Computed values

With r2SCAN, we obtain for Ga substituting for Zn in B2 YZn (Pm-3m) (1 in 16) an electronic density of states near the Fermi level (within about 0.4 eV) of 0.761 states/eV per atom.
Calculations on a (0 1 0)-oriented surface of ZrCoSi (P21/m) (thickness t = 3.8 Å) with HSE06 (remark: doubtful) yield a theoretical minimum vertical band gap of 0.454 eV.
With r2SCAN, we obtain for Ti8CoNi3 (C2/m) (remark: doubtful: a missing or small moment may come from starting with too little spin, or none) a crystal density of 5.960 g/cm^3, an average nearest-neighbor distance ⟨d_NN⟩ of 2.589 Å, a mean separation ⟨d⟩ between cobalt and its 8 closest neighbors of 2.586 Å and a mean separation ⟨d⟩ between nickel and its 8 closest neighbors of 2.600 Å.
Calculations on a (1 0 0)-oriented surface of ThSi2-type USi2 (thickness t = 7.7 Å) with optB86b-vdW (remark: doubtful: it includes the strain energy of another functional's geometry) yield a surface energy σ of 2.0 J m-2.
Calculations on a (10-10)-oriented surface of IrNi5 (P-62m) (thickness t = 3.8 Å) with LDA (remark: doubtful: it includes the strain energy of another functional's geometry) yield a surface energy σ of 3.1 J m-2.
Calculations on a (1 0 0)-oriented surface of CuGe2As3 (Imm2) (thickness t = 5.9 Å) with HSE06 (remark: doubtful: it includes the strain energy of another functional's geometry) yield a surface energy σ of 0.6 J m-2.
With r2SCAN, we obtain for LiCu2TaSe4 (P-42m) a cell parameter a of 5.660 Å and a lattice parameter c of 6.254 Å.
With r2SCAN+D3(BJ)-ATM, we obtain for a (10-10)-oriented surface of Mg2IrAl3 (P63/mmc) (thickness t = 4.5 Å) a theoretical energy gap of 0.0 eV.
Calculations on a neutral W-on-Mo antisite in Ta3W2Mo3 (R-3m) (32-atom cell, from the pure elements) with r2SCAN+SOC (remark: doubtful: it includes the strain energy of another functional's geometry) yield a formation energy of 0.2 eV.
With vdW-DF-cx, we obtain for La5Ag4Cu (P4/mmm) an electronic density of states near the Fermi level (within about 0.2 eV) of 1.126 states/eV per atom.
With HSE06, we obtain for the (001) surface of RuGa2 (Fddd) (8.7 Å film) a theoretical energy gap of 0.0 eV. When bulk RuGa2 (Fddd) is measured, the band gap is 0.42 eV.
Calculations on BeHgS2 (Pmn21) with PBEsol yield a hole conductivity effective mass (directional harmonic mean) of 0.911 m_0, a G_Hill of 32.01 GPa, a VRH Young's modulus of 83.58 GPa, a frequency of the highest optical mode at Γ in the computed cell of 560.3 1/cm, a ν_H of 0.306 and a polycrystalline longitudinal sound velocity of 4.360 km/s.